niobium disulphide in #164 / LDA / elastic constant C13 16.37 GPa / elastic constant C33 70.79 GPa / elastic constant C44 27.72 GPa
InGa2Al3P6 in P31m / PBE / elastic constant C13 35.50 GPa / elastic constant C33 161.2 GPa / elastic constant C44 36.35 GPa / Poisson's ratio (Hill average) 0.258 / Vickers hardness (empirical estimate) 6.670 GPa / longitudinal speed of sound in a polycrystal 6.380 km/s